vdW-DF3-opt2 predicts that Hg2AuNbF6 (P312) has a net magnetic moment of 0.00 μB/atom.
Boltzmann equation in r2SCAN gives LiSi6As3 (Cmc21) (temperature: 300, grain: 50) a mean lattice thermal conductivity at 300 K by the Boltzmann equation in r2SCAN of 13.04 W/(m K), a lattice thermal conductivity in its worst direction at 300 K by the Boltzmann equation in r2SCAN of 11.19 W/(m K), a ratio of the best direction's lattice thermal conductivity to the worst's at 300 K by the Boltzmann equation in r2SCAN of 1.32, a mean width of the phonons, as a share of their frequency, at 300 K by the Boltzmann equation in r2SCAN of 0.5 %, a share of the lattice thermal conductivity that is tunnelling between modes at 300 K by the Boltzmann equation in r2SCAN of 1 % and a lattice thermal conductivity in r2SCAN at 300 K in grains of 50 nm of 4.3 W/(m K).
DFT-r2SCAN gives CsTlMoO4 (I-4) a static dielectric constant of 9.4.
Experimentally, CeSi2 (tetragonal, I41/amd) has a resistivity of 408 μΩ cm. DFT-PBEsol predicts that cerium disilicide (CeSi2) (P6/mmm) has a phonon-limited resistivity at 300 K of 14.4 μΩ cm.
DFT-r2SCAN predicts that Li4Au2InSn (P-4m2) has a ratio of the second-greatest to the greatest of the three principal plasma energies of 1.
r2SCAN+rVV10 predicts that monoclinic PdBi2 has a width of the hyperbolic range of photon energy of 0.00 eV, a chroma C* of 0.00, a lightness L* of 85, a redness a* of 0.00, a yellowness b* of 0.00 and a least plasma energy over polarisations of 4.33 eV.
DFT-r2SCAN gives OsSi4P4 (P1) a density of 4.66 g/cm³, an energy above competing phases of -75 meV/atom and a cohesive energy of 4.86 eV/atom.
the Bethe-Salpeter equation (on r2SCAN's bands) predicts that KAgO (Cmme) has a binding energy of the lowest singlet exciton by the Bethe-Salpeter equation of 0.472 eV and a height of the lowest singlet exciton above the lowest triplet of 195.1 meV.
DFT-PBE predicts that ZrCuSn (F-43m) (wavelength: 633, thickness: 10) has a least plasma energy over polarisations of 4.19 eV, an energy of the lowest plasmon of 14.33 eV, a reflectance at 633 nm of 41 %, a plasmonic quality −ε1/ε2 at 633 nm of 0.00, a lightness L* of 74 and a redness a* of -4.
DFT-PBEsol predicts that Ag5Ge (R32) has a formation energy of 0.03 eV/atom.
r2SCAN+rVV10 predicts that GaS (R-3m) has an exfoliation energy of 15.4 meV/Å².
DFT-r2SCAN gives MgZr2N2I4 (C2/m) an electronic permittivity of 5.39.
Experimentally, LiLuF4 (scheelite, I41/a) has a density of 6.19 g/cm³ (single crystal). DFT-r2SCAN gives LiLuF4 (I41/amd) a density of 5.66 g/cm³ and a cohesive energy of 5.55 eV/atom.
DFT-r2SCAN gives TaFe2 (Fd-3m) a net magnetic moment of 1.39 μB/atom.
DFT-r2SCAN predicts that Tc3Ge7 (Cmcm) (no spin) has a density of 8.32 g/cm³, a cohesive energy of 4.73 eV/atom and a states at Fermi level of 0.169 per eV per atom.
r2SCAN+rVV10 predicts that bismuth thioiodide (BiSI) (Pmmn) has a lowest optical vibration at Γ of 7 cm⁻¹, a highest vibration at Γ, with the longitudinal shift of 262 cm⁻¹ and a mean frequency of the polar vibrations of 7 cm⁻¹.
the Bethe-Salpeter equation (on r2SCAN's bands) gives TiSi3Se4S4 (P-4) a binding energy of the lowest singlet exciton by the Bethe-Salpeter equation of 0.277 eV, a height of the first bright exciton above the lowest singlet of 0.000 meV, a total oscillator strength of the first bright exciton of 0.18 per nm³ and a height of the lowest singlet exciton above the lowest triplet of 45.3 meV.
r2SCAN+rVV10 predicts that SrSb2SeF (I4/mmm) has a density of 5.67 g/cm³, a cohesive energy of 3.99 eV/atom and a states at Fermi level of 0.104 per eV per atom.
DFT-HSE06 gives SiHF (Pnma) a calculated band gap of 2.87 eV.
DFT-HSE06 predicts that TlCuZrSe3 (Cmcm) has a calculated least direct gap of 1.09 eV, a calculated band gap with spin-orbit coupling of 0.99 eV, a density of 6.80 g/cm³ and an energy above competing phases of -16 meV/atom.
DFT-r2SCAN predicts that LaBN2 (P-6) has a formation energy of -1.29 eV/atom.
DFT-r2SCAN predicts that wolframite-type indium orthotantalate has a net magnetic moment of 0.00 μB/atom.
r2SCAN+rVV10 predicts that CsYTe2 (R-3m) has a volume of 38.9 Å³/atom.
r2SCAN+D4 predicts that ZnTe4Cl4 (I-4) has a net magnetic moment of 0.00 μB/atom.